{"formula": "FeB-type HfSi", "sg": "Pnma", "xc": "BLYP", "electronic DOS in a window of about ±0.2 eV centered on the Fermi energy [states/eV per atom]": 0.225}
{"formula": "orthorhombic CrNSiW", "sg": "No. 25", "case": "cell parameters taken from WMoSiN", "xc": "LDA (VWN)", "electronic DOS in a window of about ±0.2 eV centered on the Fermi energy [states/eV per atom]": 0.641, "avg. Fermi velocity vF [10⁵ m/s]": 2.400, "spin polarisation of the electronic states near the Fermi level [%]": -19.85, "maximum spin magnetic moment on a single atom [μB]": 0.355}
{"formula": "hexagonal GePt4V", "sg": "No. 187", "case": "under biaxial strain of +2.4% in the (0001) plane", "xc": "PBEsol", "electronic DOS in a window of about ±0.2 eV centered on the Fermi energy [states/eV per atom]": 0.881, "spin polarisation of the electronic states near the Fermi level [%]": 29.84, "maximum spin magnetic moment on a single atom [μB]": 1.097, "strain-induced change in total energy [meV atom⁻¹]": 20.25, "avg. in-plane stress (+ = tension) [GPa]": 9.123}
{"formula": "hexagonal CoPd", "sg": "No. 187", "case": "+2.4% uniaxial deformation along [11-20]", "experiment": "unstrained CoPd (phase not stated): ordered moment 1.97 μB (for Co, neutron diffraction)", "xc": "LDA", "electronic DOS in a window of about ±0.2 eV centered on the Fermi energy [states/eV per atom]": 1.076, "avg. Fermi velocity vF [10⁵ m/s]": 3.154, "spin polarisation of the electronic states near the Fermi level [%]": -73.69, "maximum spin magnetic moment on a single atom [μB]": 1.893}
{"formula": "VSn3S8", "case": "sheet", "xc": "PBEsol", "remark": "doubtful: a missing or small moment may come from starting with too little spin, or none", "electronic DOS in a window of about ±0.2 eV centered on the Fermi energy [states/eV per atom]": 0.505}
{"formula": "hexagonal SSeTi", "sg": "No. 187", "xc": "PBE+D3(BJ)", "remark": "doubtful", "electronic DOS in a window of about ±0.2 eV centered on the Fermi energy [states/eV per atom]": 0.357}
{"formula": "orthorhombic AuCuSb2", "sg": "No. 65", "case": "cell parameters taken from AgSb2Au", "xc": "MS2", "electronic DOS in a window of about ±0.2 eV centered on the Fermi energy [states/eV per atom]": 0.405, "avg. Fermi velocity vF [10⁵ m/s]": 11.81}
{"formula": "rhombohedral Br3Li2", "sg": "No. 167", "case": "at a pressure of 2 GPa", "xc": "PBEsol", "electronic DOS in a window of about ±0.2 eV centered on the Fermi energy [states/eV per atom]": 0.965}
{"formula": "rhombohedral Ge2PbSi2", "sg": "No. 160", "case": "at a pressure of 1 GPa", "xc": "RPBE", "electronic DOS in a window of about ±0.2 eV centered on the Fermi energy [states/eV per atom]": 0.080}
{"formula": "hexagonal Co3Cr3Ir2", "sg": "No. 187", "case": "ε_biax = +1.6% in the (0001) plane, all other strains zero", "xc": "r²SCAN", "electronic DOS in a window of about ±0.2 eV centered on the Fermi energy [states/eV per atom]": 1.061, "strain-induced change in total energy [meV atom⁻¹]": 13.06, "avg. in-plane stress (+ = tension) [GPa]": 10.67}
{"formula": "TiNbN2", "sg": "P4/mmm", "case": "on the lattice of ZrNbN2", "xc": "PBE", "electronic DOS in a window of about ±0.2 eV centered on the Fermi energy [states/eV per atom]": 0.549}
{"formula": "W2C", "sg": "P-31m", "xc": "WC", "electronic DOS in a window of about ±0.2 eV centered on the Fermi energy [states/eV per atom]": 0.583}
{"formula": "tetragonal AgPt6Zn", "sg": "No. 123", "case": "-0.5% uniaxial deformation along [100]", "xc": "PBEsol", "electronic DOS in a window of about ±0.2 eV centered on the Fermi energy [states/eV per atom]": 0.774, "strain-induced change in total energy [meV atom⁻¹]": 0.149, "uniaxial normal stress (compression negative) [GPa]": -0.658}
{"formula": "hexagonal AlV", "sg": "No. 187", "case": "under biaxial strain of +3% in the (0001) plane", "xc": "PBEsol", "electronic DOS in a window of about ±0.2 eV centered on the Fermi energy [states/eV per atom]": 0.742, "avg. Fermi velocity vF [10⁵ m/s]": 3.581, "strain-induced change in total energy [meV atom⁻¹]": 24.59, "avg. in-plane stress (+ = tension) [GPa]": 8.893}
{"formula": "monoclinic Ge3Ni3PtSi", "sg": "No. 6", "case": "ε_biax = -2.4% in the (001) plane, all other strains zero", "xc": "PBE", "electronic DOS in a window of about ±0.2 eV centered on the Fermi energy [states/eV per atom]": 0.310}
{"formula": "hexagonal La8Te", "sg": "No. 189", "case": "under biaxial strain of +4.5% in the (11-20) plane", "xc": "revPBE", "electronic DOS in a window of about ±0.2 eV centered on the Fermi energy [states/eV per atom]": 1.485}